Calculated properties

HSE06 hybrid DFT predicts that a substitutional Re atom in Si (charge 0, spin 1/2, about D2d symmetry, nucleus: Si with 4 Si at 2.35 to 2.36 Å, 4.51 Å from the atom with the most spin, mean of 8 alike) (remark: a mean over unlike nuclei or directions; the isotropic part lacks core polarization) has a ²⁹Si HFC Axx (principal value of smallest magnitude) of 0.62 MHz, an intermediate-magnitude principal value of the ²⁹Si hyperfine tensor of 1.21 MHz and a largest-magnitude principal component of A(²⁹Si) of 1.27 MHz.